Ge2BiGaTe5 (P3m1), uniaxial strain ∥ [1-100]: +1% by r2SCAN+rVV10 -> length of lattice vector a 4.182 angstrom, lattice parameter c 17.57 angstrom, calculated density 6.695 g/cm^3
NbWMo2Se8 (Pmm2), +0.8% biaxial strain in the (010) plane by PBE+D3(BJ) -> length of lattice vector a 3.344 angstrom, unit-cell edge length b 12.58 angstrom, lattice parameter c 5.792 angstrom, calculated density 7.503 g/cm^3, mean nearest-neighbour distance 2.543 angstrom, shortest bond length from Mo to its first coordination sphere 2.540 angstrom